When Ni₂SiO₄ (Fd-3m, #227) (+1.5% equibiaxial strain in (111)) is calculated with TASK, the magnetic moment is 0.57 μB per atom.
We ran LDA on Ca4Cu4Sb3As (I4mm) and found that its formation energy is -0.70 eV per atom.